Simulation summary

monoclinic FeS5Ta2Te (Cm) by r²SCAN (remark: doubtful: it includes the strain energy of another functional's geometry) -> formation energy per atom -0.84 eV per atom
trigonal FeMn2Pt9 (P-3m1) by rVV10 (remark: doubtful: it includes the strain energy of another functional's geometry) -> formation energy per atom -0.24 eV per atom
tetragonal Cd4MnSe4Te (I-4) by r2SCAN+rVV10 -> formation energy per atom -0.71 eV per atom
monoclinic CsInSe3 (Cc) by PET-OMAD-S (machine-learned potential) -> formation energy per atom -0.70 eV per atom
Hf3Co3Cu4 (P3m1) by r²SCAN (remark: doubtful: it includes the strain energy of another functional's geometry) -> formation energy per atom 0.35 eV per atom
orthorhombic Ru3Si3WZr2 (Amm2) by PET-OMat-S (machine-learned potential) -> formation energy per atom -0.71 eV per atom
FeRhPd2 (P4/mmm) by r²SCAN -> formation energy per atom -0.10 eV per atom
trigonal Cd2HgSSe2 (P-3m1) by GGA-PBEsol -> formation energy per atom -0.34 eV per atom
CaFeAuSi2 (I-4m2) by GGA-PBEsol (remark: not the ground state) -> formation energy per atom -0.46 eV per atom
tetragonal Ge3MoNb4 (I4/mcm) by GGA-PBEsol -> formation energy per atom -0.51 eV per atom
monoclinic MoReS2Te2 (Cm) by r²SCAN (remark: doubtful: it includes the strain energy of another functional's geometry) -> formation energy per atom -0.41 eV per atom
Ca2Fe2Pb2C (C2/m) by PET-OMat-S (machine-learned potential) -> formation energy per atom -0.05 eV per atom